First-principles data

| formula | symmetry | system | functional | highest stable charge state [e] | lowest charge state that is stable [e] |
|---|---|---|---|---|---|
| cubic La2O3 | Ia-3 | Pt on La's site, on the 24d site with 6 O neighbours at a mean 2.45 Å | HSE06 | 3 | -3 |